Q: What does TASK give for the ruthenium iron telluride RuFeTe4 (P2/m)?
A: The electron effective mass m* is 1.22 mₑ.

Task: estimate the DFT (PBE) result for the indium aluminum oxide In3AlO6 (R3) (ε_biax = +1.6% in the (0001) plane).
Answer: electron effective mass m* 0.18 mₑ

Task: estimate the DFT (PBE) result for Sn3GeSi2N8 (Pm) (ε_biax = -1% in the (001) plane).
Answer: electron effective mass m* 0.23 mₑ

Q: What does PBE+D3(BJ) give for arsenic selenide (C2/m) (-2% axial strain in the [001] direction) (remark: doubtful)?
A: The electron effective mass m* is 0.13 mₑ.
In experiments on unstrained As2Se3 (phase not stated), the electron mass is 0.36 m_e.

Q: What does DFT (LDA) give for AlB7P8 (Imm2)?
A: The electron effective mass m* is 0.34 mₑ.

Task: estimate the DFT (LDA) result for the strontium calcium fluoride SrCa2F6 (I4/mmm) (ε_biax = -1% in the (001) plane).
Answer: electron effective mass m* 0.58 mₑ

Q: What does DFT (r2SCAN) give for the magnesium cadmium zinc oxide Mg2CdZn2O5 (R3m) (-1.5% axial strain in the [0001] direction)?
A: The electron effective mass m* is 0.27 mₑ.

Q: What does rev-vdW-DF2 give for CsRbNaScF6 (P4/nmm) (remark: doubtful)?
A: The electron effective mass m* is 9.24 mₑ.